With r²SCAN on HSE06 geometries, we obtain for a tellurium atom occupying an oxygen lattice site in bixbyite diindium trioxide in Ia-3 (charge +1, spin 1/2, about C1 symmetry) (remark: this charge is never the stable one) a net unpaired spin on all indium atoms combined of 0.13 electrons, a net unpaired spin on all oxygen atoms combined of 0.53 electrons and a net unpaired spin on all tellurium atoms combined of 0.34 electrons.